Calculated properties

[HSE06] zinc-blende GeSi in F-43m, Ni_i, ordered structure, neutral charge state: nearest-neighbor Ni–Si distance (3 Si atoms) = 2.30 Å, nearest-neighbor Ni–Ge distance (3 Ge atoms) = 2.43 Å